Computed values

| Formula | Symmetry | System | Theory | Remark | Calculated bandgap energy [eV] | experimental value |
|---|---|---|---|---|---|---|
| MgScZr2 (110) | P4mm | t_film = 8.9 Å | MVS | - | 0.0 | - |
| Mg2CdZn2Te5 | I-4m2 | (100) surface, 8.9 Å film | HSE03 | - | 2.5 | - |
| copper aluminate spinel | - | - | TASK | - | 0.0 | - |
| Ag2Sn (100) | I4/mmm | t_film = 7.3 Å | HISS+SOC | - | 0.0 | - |
| KNa2YBr5Cl | P1 | - | HSEsol | - | 5.7 | - |
| Y2PtSi | - | (001)-oriented film, thickness: approx. 7 Å, indexing: ordered cell, substitution: Lu for outermost Y | DFT-PBEsol | - | 0.0 | - |
| SrPd5Bi2 | Immm | (001) surface, 11.5 Å film | optB86b-vdW | - | 0.0 | - |
| Cr3Mo3Ge2 | R32 | - | OFR2 | - | 0.0 | - |
| lead chromate | I41/a | - | mBJ | - | 2.3 | PbCrO4 (P21/c): band gap 2.3 eV |
| ScGeBiTe4 | R3m | - | GW (G0W0@r²SCAN) | - | 1.1 | - |
| Au5Ag | Cmmm | - | r²SCAN+D3(BJ) | - | 0.0 | - |
| HfTi2Al4 (101) | I4/mmm | t_film = 4.1 Å | DFT-PBEsol | - | 0.0 | - |
| Ca2Pd2In3 | - | (110) film, about 8 Å thick (on the ordered crystal's own axes), with Li for the outermost Ca | DFT-HSE06 | - | 0.0 | - |
| V2FePt6 (10-10) | P-62m | t_film = 6.4 Å | DFT-r2SCAN | not the ground state | 0.0 | - |
| Ti2GaC (11-20) | R3m | t_film = 6.1 Å | DFT-HSE06 | - | 0.0 | - |
| Au3In2Sn (010) | P21/m | t_film = 7.7 Å | DFT-HSE06 | - | 0.0 | - |
| TiIr | - | (010) film, about 8 Å thick ({110} on the underlying tetragonal axes), with Co for the outermost Ir | r²SCAN-L | - | 0.0 | - |
| CaIrSn | P-62m | (10-10) surface, 6.2 Å film | DFT-PBEsol | - | 0.0 | - |
| SrZnGa2Sn | Imm2 | (100) surface, 4.5 Å film | DFT-HSE06 | - | 0.0 | - |
| RhNi3 | Pm-3m | (111) surface, 6.2 Å film | HSEsol | - | 0.0 | - |
| Sm3SbO3 | C2/m | - | DFT-HSE06 | - | 0.0 | - |
| Sr2PdAg | P4/mmm | - | DFT-r2SCAN | - | 0.0 | - |
| FrNaH2 (100) | P4/nmm | t_film = 9.0 Å | DFT-r2SCAN | - | 3.1 | - |
| ordered Cd0.6Zn0.4Se0.4Te0.6 (010) | Imm2 | t_film = 8.7 Å | HISS | - | 2.3 | - |